DFT results

Compound	Symmetry	Case	Method	Ionisation energy [eV]
cadmium silicon arsenide (CdSiAs2)	-	(11-20) film, thickness: approx. 8 Å, indexing: ordered cell	PW91	4.8
ordered W0.5Mo0.5S2	Pm, monoclinic	sheet, number of layers: 1	HSE06@PBE	6.0